Calculated properties

Crystal, Symmetry, Case, Functional, Remark, Highest Γ-point phonon frequency [cm⁻¹]
TiWTa2, No. 225, with the lattice vectors of Ta2WCu, DFT (PBEsol), without LO-TO splitting, 248
Co8Pd, No. 139, +3% isotropic strain within the (001) plane, MEAM (force field), without LO-TO splitting, 296
ordered In0.2Al0.8As0.8Sb0.2, No. 44, -, PET-MAD-S 1.6+D3(BJ) (machine-learned potential), without LO-TO splitting, 380
NiAs-type CuSn, No. 194, sheared by +1.5% between the [0001] and [11-20] axes, r2SCAN meta-GGA, without LO-TO splitting, 230